First-principles data

| Formula | Symmetry | Case | Method | Remark | E_form [eV] |
|---|---|---|---|---|---|
| Zn8S5Se3 | Pmm2 | neutral Se vacancy (site 2 of 2), 32-atom cell, from the pure elements | DFT-PBEsol | - | 3.31 |
| monoclinic Al2In3P4Sb | Cm, #8 | neutral In monovacancy (V_In) (site 3 of 3), 30-atom cell, μi = μi(pure element) | WC | doubtful: it includes the strain energy of another functional's geometry | 3.88 |
| orthorhombic ZnCu2GeS2Te2 | Fmm2, #42 | neutral Zn on the Ge site (Zn_Ge), 32-atom cell, μi = μi(pure element) | SOGGA | doubtful: it includes the strain energy of another functional's geometry | -0.55 |
| tetragonal lithium aluminum selenide | I-42d, #122 | neutral Se monovacancy (V_Se), 32-atom cell, μi = μi(pure element) | DFT-HSE06 | - | 3.53 |